Compound  Space group  Case  Functional  Result
LiAcSbH  P3m1, trigonal  -  DFT (r2SCAN)  ε_∞ (isotropic average) 10.03; direction-averaged n(0) 3.166
InGa5BAs7  R3m, rhombohedral  uniaxial [0001] strain of +1.5%  hybrid DFT (HSE06)  strain energy per atom 2.309 meV atom⁻¹; uniaxial stress (+ tensile, − compressive) 2.230 GPa
B4CO4  I-4, tetragonal  under 5 GPa  LC-ωPBE  theoretical min. direct gap 12.99 eV
BaAsH  R3m, rhombohedral  -  PET-MAD-S 1.6 (machine-learned potential)  B_0 33 GPa